DFT results

Within HSE06, the lanthanum ruthenium iron silicide LaRuFeSi<sub>2</sub> (I-4m2) is found to have an elastic stiffness constant C<sub>33</sub> of 151.1 GPa, an elastic stiffness constant C<sub>44</sub> of 75.40 GPa, a ν<sub>VRH</sub> of 0.212, a polycrystalline longitudinal elastic wave velocity v<sub>l</sub> of 5.797 km s⁻¹, a polycrystalline transverse sound velocity of 3.506 km s⁻¹ and a Debye temperature Θ<sub>D</sub> from the average sound velocity of 449.2 K.
BeCN<sub>2</sub> (I-42d) was studied in BEEF-vdW, where its elastic stiffness constant C<sub>33</sub> equals 395.6 GPa, its elastic stiffness constant C<sub>44</sub> equals 44.44 GPa, its ν<sub>VRH</sub> equals 0.285, its polycrystalline longitudinal elastic wave velocity v<sub>l</sub> equals 9.015 km s⁻¹, its polycrystalline transverse sound velocity equals 4.940 km s⁻¹ and its Debye temperature Θ<sub>D</sub> from the average sound velocity equals 768.2 K.
TaW6Al (R-3m) was studied in PBEsol, where its elastic stiffness constant C<sub>33</sub> equals 458.2 GPa, its elastic stiffness constant C<sub>44</sub> equals 93.70 GPa, its ν<sub>VRH</sub> equals 0.326, its polycrystalline longitudinal elastic wave velocity v<sub>l</sub> equals 4.932 km s⁻¹, its polycrystalline transverse sound velocity equals 2.509 km s⁻¹ and its Debye temperature Θ<sub>D</sub> from the average sound velocity equals 333.9 K.
CrP2 (P-6m2) was studied in r2SCAN, where its elastic stiffness constant C<sub>33</sub> equals 495.1 GPa, its elastic stiffness constant C<sub>44</sub> equals 103.3 GPa, its ν<sub>VRH</sub> equals 0.266, its polycrystalline longitudinal elastic wave velocity v<sub>l</sub> equals 7.632 km s⁻¹, its polycrystalline transverse sound velocity equals 4.307 km s⁻¹ and its Debye temperature Θ<sub>D</sub> from the average sound velocity equals 586.6 K.
Within PBEsol, RuNi<sub>3</sub>Al<sub>4</sub> intermetallic (P4/mmm) is found to have an elastic stiffness constant C<sub>33</sub> of 238.5 GPa, an elastic stiffness constant C<sub>44</sub> of 127.8 GPa, a ν<sub>VRH</sub> of 0.309, a polycrystalline longitudinal elastic wave velocity v<sub>l</sub> of 6.646 km s⁻¹, a polycrystalline transverse sound velocity of 3.492 km s⁻¹ and a Debye temperature Θ<sub>D</sub> from the average sound velocity of 506.3 K.
Within r2SCAN, the magnesium cadmium zinc telluride MgCd<sub>3</sub>Zn<sub>2</sub>Te<sub>6</sub> (P3m1) is found to have an elastic stiffness constant C<sub>33</sub> of 81.16 GPa, an elastic stiffness constant C<sub>44</sub> of 13.17 GPa, a ν<sub>VRH</sub> of 0.331, a polycrystalline longitudinal elastic wave velocity v<sub>l</sub> of 3.447 km s⁻¹, a polycrystalline transverse sound velocity of 1.732 km s⁻¹ and a Debye temperature Θ<sub>D</sub> from the average sound velocity of 181.1 K.
GaAlAgLiS<sub>4</sub> (I-4) was studied in r2SCAN, where its elastic stiffness constant C<sub>33</sub> equals 74.51 GPa, its elastic stiffness constant C<sub>44</sub> equals 32.91 GPa, its ν<sub>VRH</sub> equals 0.323, its polycrystalline longitudinal elastic wave velocity v<sub>l</sub> equals 5.088 km s⁻¹, its polycrystalline transverse sound velocity equals 2.602 km s⁻¹ and its Debye temperature Θ<sub>D</sub> from the average sound velocity equals 316.3 K.
Within HSE06, V4AuAlSi2 (P-6m2) is found to have an elastic stiffness constant C<sub>33</sub> of 242.2 GPa, an elastic stiffness constant C<sub>44</sub> of 88.02 GPa and a ν<sub>VRH</sub> of 0.341.
Within rVV10, ordered ZrS<sub>0.25</sub>Se<sub>1.5</sub>Te<sub>0.25</sub> (P3m1) is found to have an elastic stiffness constant C<sub>33</sub> of 44.39 GPa, an elastic stiffness constant C<sub>44</sub> of 11.05 GPa and a ν<sub>VRH</sub> of 0.244.
Within HSE06, the thallium lutetium telluride TlLuTe<sub>2</sub> (P6<sub>3</sub>/mmc) (on the lattice of CsLuTe2) is found to have an elastic stiffness constant C<sub>33</sub> of 34.75 GPa, an elastic stiffness constant C<sub>44</sub> of 6.02 GPa, a ν<sub>VRH</sub> of 0.232, a polycrystalline longitudinal elastic wave velocity v<sub>l</sub> of 2.153 km s⁻¹, a polycrystalline transverse sound velocity of 1.272 km s⁻¹ and a Debye temperature Θ<sub>D</sub> from the average sound velocity of 124.3 K.
Within r2SCAN, Hf4Si2CN (P-3m1) is found to have an elastic stiffness constant C<sub>33</sub> of 324.7 GPa, an elastic stiffness constant C<sub>44</sub> of 145.1 GPa, a ν<sub>VRH</sub> of 0.245, a polycrystalline longitudinal elastic wave velocity v<sub>l</sub> of 5.465 km s⁻¹, a polycrystalline transverse sound velocity of 3.177 km s⁻¹ and a Debye temperature Θ<sub>D</sub> from the average sound velocity of 424.6 K.
Within r2SCAN, Al<sub>2</sub>GeS (I-42d) (at 4 GPa) is found to have an elastic stiffness constant C<sub>33</sub> of 126.4 GPa, an elastic stiffness constant C<sub>44</sub> of 51.59 GPa, a ν<sub>VRH</sub> of 0.304, a polycrystalline longitudinal elastic wave velocity v<sub>l</sub> of 6.574 km s⁻¹, a polycrystalline transverse sound velocity of 3.491 km s⁻¹ and a Debye temperature Θ<sub>D</sub> from the average sound velocity of 422.9 K.
CsNO<sub>2</sub> (P3<sub>1</sub>21) was studied in PBEsol, where its elastic stiffness constant C<sub>33</sub> equals 28.89 GPa, its elastic stiffness constant C<sub>44</sub> equals 6.07 GPa, its ν<sub>VRH</sub> equals 0.313, its polycrystalline longitudinal elastic wave velocity v<sub>l</sub> equals 2.682 km s⁻¹, its polycrystalline transverse sound velocity equals 1.399 km s⁻¹ and its Debye temperature Θ<sub>D</sub> from the average sound velocity equals 172.9 K.
the cadmium aluminum oxide CdAl<sub>2</sub>O<sub>4</sub> (P-42m) was studied in PBEsol, where its elastic stiffness constant C<sub>33</sub> equals 171.2 GPa, its elastic stiffness constant C<sub>44</sub> equals 33.69 GPa and its ν<sub>VRH</sub> equals 0.346.
Rh4PtSi2 (R-3m) was studied in r2SCAN, where its elastic stiffness constant C<sub>33</sub> equals 206.2 GPa, its elastic stiffness constant C<sub>44</sub> equals 96.09 GPa, its ν<sub>VRH</sub> equals 0.400, its polycrystalline longitudinal elastic wave velocity v<sub>l</sub> equals 4.966 km s⁻¹, its polycrystalline transverse sound velocity equals 2.025 km s⁻¹ and its Debye temperature Θ<sub>D</sub> from the average sound velocity equals 280.9 K.
the francium cesium sodium antimonide FrCsNaSb (P-3m1) was studied in HSE06, where its elastic stiffness constant C<sub>33</sub> equals 8.39 GPa, its elastic stiffness constant C<sub>44</sub> equals 7.48 GPa, its ν<sub>VRH</sub> equals 0.241, its polycrystalline longitudinal elastic wave velocity v<sub>l</sub> equals 2.008 km s⁻¹, its polycrystalline transverse sound velocity equals 1.174 km s⁻¹ and its Debye temperature Θ<sub>D</sub> from the average sound velocity equals 106.7 K.
In the lab, SrCl2 (fluorite, Fm-3m) shows a Poisson's ratio of 0.327 (298 K, Hill average of single-crystal constants, Brillouin scattering elastic constants). the strontium chloride SrCl<sub>2</sub> (R-3m) was studied in HSE06+D3, where its elastic stiffness constant C<sub>33</sub> equals 13.33 GPa, its elastic stiffness constant C<sub>44</sub> equals 5.58 GPa and its ν<sub>VRH</sub> equals 0.310.
Within PBEsol, HfCr3Al2C2 (P3m1) is found to have an elastic stiffness constant C<sub>33</sub> of 318.2 GPa, an elastic stiffness constant C<sub>44</sub> of 138.7 GPa, a ν<sub>VRH</sub> of 0.214, a polycrystalline longitudinal elastic wave velocity v<sub>l</sub> of 7.002 km s⁻¹, a polycrystalline transverse sound velocity of 4.224 km s⁻¹ and a Debye temperature Θ<sub>D</sub> from the average sound velocity of 606.2 K.
Within PBEsol, Ga<sub>2</sub>In<sub>4</sub>P<sub>3</sub>As<sub>3</sub> (P-4m2) is found to have an elastic stiffness constant C<sub>33</sub> of 96.17 GPa, an elastic stiffness constant C<sub>44</sub> of 42.85 GPa, a ν<sub>VRH</sub> of 0.280, an empirically predicted hardness H<sub>V</sub> of 5.047 GPa, a polycrystalline longitudinal elastic wave velocity v<sub>l</sub> of 4.631 km s⁻¹ and a polycrystalline transverse sound velocity of 2.561 km s⁻¹.
the strontium indium germanide Sr<sub>2</sub>In<sub>6</sub>Ge (P-3m1) was studied in r2SCAN, where its elastic stiffness constant C<sub>33</sub> equals 63.50 GPa, its elastic stiffness constant C<sub>44</sub> equals 19.04 GPa, its ν<sub>VRH</sub> equals 0.315, its polycrystalline longitudinal elastic wave velocity v<sub>l</sub> equals 3.256 km s⁻¹, its polycrystalline transverse sound velocity equals 1.693 km s⁻¹ and its Debye temperature Θ<sub>D</sub> from the average sound velocity equals 186.5 K.
Within r2SCAN, Sn<sub>4</sub>PtNiFe<sub>2</sub>V<sub>4</sub> (I-4) (on the lattice of Nb4Fe2NiPtSn4) is found to have an elastic stiffness constant C<sub>33</sub> of 188.9 GPa, an elastic stiffness constant C<sub>44</sub> of 29.93 GPa, a ν<sub>VRH</sub> of 0.360, a polycrystalline longitudinal elastic wave velocity v<sub>l</sub> of 4.379 km s⁻¹, a polycrystalline transverse sound velocity of 2.045 km s⁻¹ and a Debye temperature Θ<sub>D</sub> from the average sound velocity of 260.3 K.
Within rev-vdW-DF2, Nb<sub>3</sub>In intermetallic (P4/mmm) is found to have an elastic stiffness constant C<sub>33</sub> of 179.2 GPa, an elastic stiffness constant C<sub>44</sub> of 68.47 GPa, a ν<sub>VRH</sub> of 0.321, a polycrystalline longitudinal elastic wave velocity v<sub>l</sub> of 5.088 km s⁻¹, a polycrystalline transverse sound velocity of 2.611 km s⁻¹ and a Debye temperature Θ<sub>D</sub> from the average sound velocity of 326.6 K.
Within PBEsol, LiTaO2 (R3m) is found to have an elastic stiffness constant C<sub>33</sub> of 271.4 GPa, an elastic stiffness constant C<sub>44</sub> of 32.56 GPa and a ν<sub>VRH</sub> of 0.274.
Within PBEsol, CdLaPO (R-3m) is found to have an elastic stiffness constant C<sub>33</sub> of 148.0 GPa, an elastic stiffness constant C<sub>44</sub> of 48.76 GPa, a ν<sub>VRH</sub> of 0.272, a polycrystalline longitudinal elastic wave velocity v<sub>l</sub> of 4.937 km s⁻¹, a polycrystalline transverse sound velocity of 2.762 km s⁻¹ and a Debye temperature Θ<sub>D</sub> from the average sound velocity of 338.7 K.